First-principles data

crystal & symmetry & case & theory & result \\
\hline
AgAl$_{2}$Ni(110) slab & P4/mmm, tetragonal & 8.2 Å thick film & DFT-HSE06 & work function φ 4.7 eV \\
Sr2Ir4CuSb3 & P-4m2 & - & LDA (VWN) & average DOS within approximately ±0.4 eV of the Fermi level 0.530 states/eV per atom \\
LN-type O$_{3}$TiZn & - & As$_\text{O}$, sublattice concentration 1/24 & DFT-PBEsol & theoretical E$_{LUMO}$ − E$_{HOMO}$ 0.300 eV \\
LaRhSn$_{3}$ & I4mm, tetragonal & - & DFT-PBEsol & elastic stiffness constant C$_{33}$ 132.2 GPa; elastic stiffness constant C$_{44}$ 19.70 GPa; polycrystalline Poisson's ratio ν (Hill average) 0.348; v$_{L}$ (polycrystal) 3.904 km/s; polycrystalline shear wave velocity 1.883 km/s; Θ$_{D}$ (elastic) 217.1 K \\
In$_{3}$SbTe$_{2}$(10-10) slab & P-3m1, trigonal & 11.2 Å thick film & DFT-PBEsol & surface energy γ 0.5 J/m2 \\
As$_{4}$CaPd$_{6}$ & P-6m2, hexagonal & P$_\text{As}$ (9-fold site), sublattice concentration 1/12 & DFT-r2SCAN & length of lattice vector a 7.366 angstrom; c-axis length 3.927 angstrom; average bond length at the dopant site (9 nearest neighbors) 2.530 angstrom; change in cell volume per atom -0.814 % \\
Zr2Co2Sn & Cmmm & (100) surface, 3.9 Å film & MACE-MPA-0 (machine-learned potential) & surface energy γ 1.7 J/m2 \\
F$_{6}$Hg$_{2}$TlW(001) slab & Immm, orthorhombic & 9.7 Å thick film & rev-vdW-DF2 & average DOS within approximately ±0.2 eV of the Fermi level 1.564 states/eV per atom \\